Calculated properties

With r2SCAN+rVV10, we obtain for IrCoCuAl [F-43m, no. 216] a density of states within about 0.2 eV of the Fermi level of 0.576 states/eV per atom, a mean Fermi velocity of 4.521 10⁵ m/s, a spin polarisation near the Fermi level of -53.45 % and a largest spin moment on one atom of 1.551 μB.